Simulation summary

Q: What does DD-PBE0 on r2SCAN+rVV10 geometries give for a rutile cell of 8 TiO2 formula units with substitution of 1 Al for Ti and 1 F for O (coherent epitaxial (101) film on RuO2, most stable of the arrangements tested, P1 structure) (remark: not checked against measurements; for one orientation of the dopants)?
A: The calculated E_gap is 3.47 eV.

Q: What does r2SCAN+rVV10 give for polar orthorhombic (Pca21) Hf0.5Zr0.5O2 with La on 12.5% of the cation sites, Ce on 6.25% of the cation sites and compensating vacancies on 3.12% of the O sites (stress-free, one quasi-random Hf13Zr13La4Ce2O62 cell) (remark: not checked against measurements; the polar phase is strongly distorted)?
A: The calculated E_gap (counting any defect levels) is 1.96 eV.